Computed values

CaMgPb [Pnma, no. 62] by r2SCAN => absorption of a small sphere in water (400 to 700 nm) 9.3 μm²/μm³, absorption of a small sphere in water (700 to 1350 nm) 1.2 μm²/μm³
IrB3 [P-6m2] by r2SCAN => absorption of a small sphere in water (400 to 700 nm) 18 μm²/μm³, absorption of a small sphere in water (700 to 1350 nm) 11 μm²/μm³
Sr2Au4Zn3Sn [P-4m2] by r2SCAN => absorption of a small sphere in water (400 to 700 nm) 21 μm²/μm³, absorption of a small sphere in water (700 to 1350 nm) 3.8 μm²/μm³
MgNi₇Sb₂ [I4/mmm, no. 139] by r2SCAN => absorption of a small sphere in water (400 to 700 nm) 20 μm²/μm³, absorption of a small sphere in water (700 to 1350 nm) 3.5 μm²/μm³
MgZrAs [P4/nmm] by r2SCAN => absorption of a small sphere in water (400 to 700 nm) 12 μm²/μm³, absorption of a small sphere in water (700 to 1350 nm) 8.2 μm²/μm³
Hf2Pd [I4/mmm] by r2SCAN => absorption of a small sphere in water (400 to 700 nm) 14 μm²/μm³, absorption of a small sphere in water (700 to 1350 nm) 4.8 μm²/μm³
HfWMn₂ [Fm3̄m, no. 225] by r2SCAN => absorption of a small sphere in water (400 to 700 nm) 6.6 μm²/μm³, absorption of a small sphere in water (700 to 1350 nm) 2.3 μm²/μm³
Zn₂InSb₂ [I4/mmm, no. 139] by r2SCAN+rVV10 => absorption of a small sphere in water (400 to 700 nm) 9.2 μm²/μm³, absorption of a small sphere in water (700 to 1350 nm) 7.4 μm²/μm³
La₄Y₃ [I4/mmm, no. 139] by r2SCAN => absorption of a small sphere in water (400 to 700 nm) 17 μm²/μm³, absorption of a small sphere in water (700 to 1350 nm) 4.4 μm²/μm³
MnPd₄Au₄ [I4/mmm, no. 139] by r2SCAN => absorption of a small sphere in water (400 to 700 nm) 18 μm²/μm³, absorption of a small sphere in water (700 to 1350 nm) 5.5 μm²/μm³
LaRhBi2 [I4/mmm] by r2SCAN+rVV10 => absorption of a small sphere in water (400 to 700 nm) 19 μm²/μm³, absorption of a small sphere in water (700 to 1350 nm) 5.4 μm²/μm³
dinickel nitride [P4/mmm, no. 123] by r2SCAN => absorption of a small sphere in water (400 to 700 nm) 19 μm²/μm³, absorption of a small sphere in water (700 to 1350 nm) 7.2 μm²/μm³
Ta4SeS [P4mm] by r2SCAN+rVV10 => absorption of a small sphere in water (400 to 700 nm) 16 μm²/μm³, absorption of a small sphere in water (700 to 1350 nm) 4.3 μm²/μm³
SrIn [Pmma, no. 51] by r2SCAN => absorption of a small sphere in water (400 to 700 nm) 23 μm²/μm³, absorption of a small sphere in water (700 to 1350 nm) 6.4 μm²/μm³
Mg₂Rh₅CuSi₂ [P4/mbm, no. 127] by r2SCAN => absorption of a small sphere in water (400 to 700 nm) 19 μm²/μm³, absorption of a small sphere in water (700 to 1350 nm) 5.7 μm²/μm³
La4RhIrSe2 [P2/m] by r2SCAN+rVV10 => absorption of a small sphere in water (400 to 700 nm) 10 μm²/μm³, absorption of a small sphere in water (700 to 1350 nm) 7.9 μm²/μm³
Al3Ge [Pm-3m] by r2SCAN => absorption of a small sphere in water (400 to 700 nm) 2.2 μm²/μm³, absorption of a small sphere in water (700 to 1350 nm) 0.77 μm²/μm³
Y₂PdAgGa₄ [Amm2, no. 38] by r2SCAN => absorption of a small sphere in water (400 to 700 nm) 15 μm²/μm³, absorption of a small sphere in water (700 to 1350 nm) 4.8 μm²/μm³
NbV₂Ru [P4/mmm, no. 123] by r2SCAN => absorption of a small sphere in water (400 to 700 nm) 9.7 μm²/μm³, absorption of a small sphere in water (700 to 1350 nm) 2.7 μm²/μm³
V₄W₅Cr [P4/mmm, no. 123] by r2SCAN => absorption of a small sphere in water (400 to 700 nm) 11 μm²/μm³, absorption of a small sphere in water (700 to 1350 nm) 4.4 μm²/μm³
La₈RhIn₂ [C2/m, no. 12] by r2SCAN => absorption of a small sphere in water (400 to 700 nm) 15 μm²/μm³, absorption of a small sphere in water (700 to 1350 nm) 4.2 μm²/μm³
BaPdTlPb [Cmc2₁, no. 36] by r2SCAN => absorption of a small sphere in water (400 to 700 nm) 17 μm²/μm³, absorption of a small sphere in water (700 to 1350 nm) 7.5 μm²/μm³
Zr₆IrGa₂ [P6̄2m, no. 189] by r2SCAN => absorption of a small sphere in water (400 to 700 nm) 14 μm²/μm³, absorption of a small sphere in water (700 to 1350 nm) 5.5 μm²/μm³
Li₈AuCd₃ [Cm, no. 8] by r2SCAN => absorption of a small sphere in water (400 to 700 nm) 33 μm²/μm³, absorption of a small sphere in water (700 to 1350 nm) 2.0 μm²/μm³
ordered ZrPdAgIn₀.₅Al₀.₅ [P4̄m2, no. 115] by r2SCAN => absorption of a small sphere in water (400 to 700 nm) 15 μm²/μm³, absorption of a small sphere in water (700 to 1350 nm) 6.1 μm²/μm³
HfIn [C2/m, no. 12] by r2SCAN => absorption of a small sphere in water (400 to 700 nm) 12 μm²/μm³, absorption of a small sphere in water (700 to 1350 nm) 4.7 μm²/μm³
MgNi₃Sn₂ [P6/mmm, no. 191] by r2SCAN => absorption of a small sphere in water (400 to 700 nm) 21 μm²/μm³, absorption of a small sphere in water (700 to 1350 nm) 5.6 μm²/μm³
MgAgAuAl [F4̄3m, no. 216] by r2SCAN => absorption of a small sphere in water (400 to 700 nm) 9.2 μm²/μm³, absorption of a small sphere in water (700 to 1350 nm) 6.1 μm²/μm³
YAuAl [P6̄m2, no. 187] by r2SCAN => absorption of a small sphere in water (400 to 700 nm) 24 μm²/μm³, absorption of a small sphere in water (700 to 1350 nm) 6.9 μm²/μm³
ZrTi₂ [Cmcm, no. 63] by r2SCAN => absorption of a small sphere in water (400 to 700 nm) 12 μm²/μm³, absorption of a small sphere in water (700 to 1350 nm) 3.6 μm²/μm³
Sc5Si6 [Cmmm] by r2SCAN => absorption of a small sphere in water (400 to 700 nm) 15 μm²/μm³, absorption of a small sphere in water (700 to 1350 nm) 5.5 μm²/μm³
CaMg₃Ag₂ [P6/mmm, no. 191] by r2SCAN => absorption of a small sphere in water (400 to 700 nm) 26 μm²/μm³, absorption of a small sphere in water (700 to 1350 nm) 2.6 μm²/μm³